Simulation summary

## Cu2Zr2GeSiP2 [P-4m2], neutral P on the Ge site (P_Ge), pure-element reservoirs, 32-atom supercell
DFT-LDA results
remark: doubtful: it includes the strain energy of another functional's geometry
defect formation energy: -0.36 eV